{"compound": "Y4Te3Se3S", "space_group": "C2", "method": "PBEsol", "theoretical VBM–CBM gap [eV]": 1.22}
{"compound": "hexagonal GeO2", "experiment": "band gap = 6.6 eV (hexagonal, quartz type)", "method": "DD-RSH-CAM", "theoretical VBM–CBM gap [eV]": 7.96}